Calculations on a two-dimensional (2D) nanosheet of trigonal hafnium(IV) telluride (HfTe<sub>2</sub>) (P-3m1) (3 layers) with PBE+D3(BJ) yield a near-Fermi-level density of states (DOS, window half-width ≈ 0.2 eV) of 0.284 states/eV per atom.
With DFT-r2SCAN, we obtain for the (010) orthorhombic PtPdSi<sub>2</sub> surface (Pmc2<sub>1</sub>) (6.0 Å film) a work function of 4.89 eV.
Calculations on a two-dimensional (2D) nanosheet of trigonal HfSSe (P3m1) (2 layers) with DFT-PBE (remark: doubtful) yield an E<sub>vac</sub> − E<sub>VBM</sub> of 6.01 eV.
Calculations on the (010) monoclinic In<sub>3</sub>Al<sub>2</sub>GaP<sub>3</sub>As<sub>3</sub> surface (Cm) (18.4 Å film) with PBE0@PBE yield a calculated smallest direct gap of 2.611 eV.